DFT results

gaseous La(NH2)2 (name: diamidolanthanum) was studied in ωB97M-V//ωB97X-D3(BJ), where its La 6s share of the extra electron's orbital in the relaxed anion equals 72 %, its La 5d share of the extra electron's orbital in the relaxed anion equals 10 %, its share of the extra electron's orbital in the relaxed anion that lies outside the free atoms' occupied shells equals 16 % and its root-mean-square radius of the extra electron's orbital in the relaxed anion equals 3.2 Å.
Within ωB97M-V//ωB97X-D3(BJ), gaseous LaMeCl2 (name: dichloro(methyl)lanthanum) is found to have a La 6s share of the extra electron's orbital in the relaxed anion of 43 %, a La 5d share of the extra electron's orbital in the relaxed anion of 38 %, a share of the extra electron's orbital in the relaxed anion that lies outside the free atoms' occupied shells of 18 % and a root-mean-square radius of the extra electron's orbital in the relaxed anion of 2.5 Å.
Within ωB97M-V//ωB97X-D3(BJ), gaseous LaFCl2 (name: dichlorofluorolanthanum) is found to have a La 6s share of the extra electron's orbital in the relaxed anion of 46 %, a La 5d share of the extra electron's orbital in the relaxed anion of 35 %, a share of the extra electron's orbital in the relaxed anion that lies outside the free atoms' occupied shells of 18 % and a root-mean-square radius of the extra electron's orbital in the relaxed anion of 2.5 Å.
Within ωB97M-V//ωB97X-D3(BJ), gaseous La(OMe)2 (name: dimethoxolanthanum) is found to have a La 6s share of the extra electron's orbital in the relaxed anion of 73 %, a La 5d share of the extra electron's orbital in the relaxed anion of 12 %, a share of the extra electron's orbital in the relaxed anion that lies outside the free atoms' occupied shells of 15 % and a root-mean-square radius of the extra electron's orbital in the relaxed anion of 3.1 Å.